Ga1 Ir1 Ru1 Sc1 [F-43m] | DFT-r2SCAN | real part of the dielectric function at 633 nm 9.0 | imaginary part of the relative permittivity at 633 nm 19
Sc4RhCu3 [Pmmm] | DFT-r2SCAN | occupation n_3d per Sc atom 1.9 | normalized first moment of the occupied Sc 3d projected density of states about EF -2.10 eV | occupation n_4d per Rh atom 8.4 | normalized first moment of the occupied Rh 4d projected density of states about EF -2.87 eV | occupation n_3d per Cu atom 9.7 | normalized first moment of the occupied Cu 3d projected density of states about EF -3.39 eV
Ir3 La8 Pt2 [P-1] | DFT-r2SCAN | ΔEf -0.82 eV atom⁻¹
SrCaSmBiO6 [P-1] | DFT-r2SCAN | effective mass of electrons at an angle of 6° to [011] 0.58 m_0 | effective mass of electrons at an angle of 25° to [11−1] 0.59 m_0 | me* at 19° from a 0.79 m_0